Br6GeK2Sn [No. 146], in the Ag2SnGeBr6 lattice by DFT-HSE06 → calculated minimum direct band gap 0.770 eV
HfTeSe [C2/m], -0.75% biaxial strain in the (100) plane by HSE06+D3(BJ) (remark: doubtful) → calculated minimum direct band gap 0.527 eV